Calculated properties

compound; case; theory; remark; result
F-43m SiGe host with aluminum incorporated at 3.12% of the silicon lattice positions (7.3×10²⁰ cm⁻³); chemically ordered alloy, periodic neutral impurities, r2SCAN lattice of the undoped host, spin-orbit coupling neglected; LAK on r2SCAN geometries; the same calculation in HSE06 missed its lab check; "theoretical carrier-induced bandgap shift at matched hole density (undoped host, uniform neutralising background) 0.015 eV; m*_opt (undoped host + jellium, same hole concentration) 0.335 m_e; unscreened plasma energy Ep of the host crystal with the same hole density compensated by jellium instead of dopant ions 1.74 eV"
Si₃Ge (P-4m2) with a substitutional Bi concentration of 7.5×10²⁰/cm³ (6.25% of Ge lattice sites); chemically ordered alloy, periodic neutral impurities, r2SCAN lattice of the undoped host, spin-orbit coupling neglected; TASK on r2SCAN geometries; the same calculation in HSE06 missed its lab check; theoretical ΔEg (undoped host, same electron density, jellium background) -0.025 eV